Calculated properties

formula; case; method; remark; result
Be/Si co-doped rocksalt AlN with 12.5% Be and 12.5% Si on the cation sites; 0 GPa, Al36Be6Si6N48 quasirandom supercell, single configuration; HSE06 on r²SCAN+rVV10 geometries; this method missed its lab check; calculated band-gap energy (counting any defect levels) 5.18 eV
polar orthorhombic (Pca21) Hf0.5Zr0.5O2 with La on 6.25% of the cation sites and compensating vacancies on 1.56% of the O sites; (111) film at +1% biaxial strain, one quasi-random Hf15Zr15La2O63 cell, uniform polarization reversal with the polar and spacer layers swapping roles; HSE06 on r²SCAN+rVV10 geometries; -; calculated band-gap energy (at the transition state) 5.09 eV
wurtzite Al0.75Sc0.25N with substitutional Zn on 6.25% of cations, charge-compensated by N vacancies on 2.08% of the N sublattice; zero stress, one Al33Sc12Zn3N47 SQS supercell, best unconstrained minimum-energy path found for switching 48 f.u.; HSE06 on r²SCAN+rVV10 geometries; -; calculated band-gap energy (at the transition state) 2.35 eV
rutile TiO2 with 1 Pb for Ti and 2 Ta for Ti in 8 formula units; lowest arrangement found, stress-free, space group Cm; DD-PBE0 on r²SCAN+rVV10 geometries; not checked against measurements; calculated band-gap energy 2.82 eV
rutile TiO2 with 1 Ge for Ti in 8 formula units; (101) film clamped to the lattice of IrO2, space group P-1; HSE06 on r²SCAN+rVV10 geometries; not checked against measurements; calculated band-gap energy 3.49 eV
w-Al0.75Sc0.25N:(Be,O) with Be substituting 4.17% of cations and O substituting 4.17% of anions; 0 GPa, Al34Sc12Be2N46O2 quasirandom supercell, single configuration; DFT-PBEsol; the same calculation in HSE06 missed its lab check; calculated band-gap energy (counting any defect levels) 3.39 eV
the 180° domain wall on (10-10) in R3c LiNbO3; the X wall, at +1% biaxial strain across the polar axis; r²SCAN+rVV10; not checked against measurements; "calculated band-gap energy (of a single domain, on the supercell's k-mesh) 4.01 eV; calculated band-gap energy (with the walls, on the supercell's k-mesh) 3.15 eV; VBM shift relative to a single domain 0.20 eV; conduction band edge relative to a single domain's -0.66 eV"
Ga-doped tetragonal (P42/nmc) ZrO2 with Ga on 6.25% of cation sites and compensating vacancies on 1.56% of O sites; 0 GPa, Zr30Ga2O63 quasirandom supercell, single configuration; HSE06 on r²SCAN+rVV10 geometries; not checked against measurements; calculated band-gap energy (counting any defect levels) 5.53 eV